Simulation summary

Crystal; Symmetry; System; Theory; Remark; Result
NbW₃; Cmmm, #65; -; PBEsol; without LO-TO splitting; top optical phonon 231 cm-1
matlockite-type BaFCl(100) slab; -; 6.6 Å slab; LDA; doubtful: it includes the strain energy of another functional's geometry; surface energy 0.59 J/m2
GaSc₂SbSeTe₅; Pm, #6; -; PBE; -; volume 31.4 Å³/atom
W4GeSi7; Amm2; Ga substituting for Si (site 3 of 5), 1 in 14; PET-OMat-S (machine-learned potential); -; substitution energy 0.57 eV